Calculated properties

Calculations on the hafnium iron silicide HfFeSi$_{3}$ [#20] (compare: mixture) with BEEF-vdW against the same mixture relaxed again yield an energy in BEEF-vdW above the mixture of its competing phases of 5 meV per atom.

Calculations on aluminum fluoride [#160] with DFT (r2SCAN) yield a magnetic moment of 0.00 μB per atom.

Calculations on the copper tantalum oxide CuTaO$_{3}$ [#167] with r²SCAN+U yield a density of 8.78 g/cm³.

Calculations on orthorhombic cobalt monophosphide with isotropic Eliashberg theory in PBEsol yield a superconducting temperature by isotropic Eliashberg theory of 0.0 K.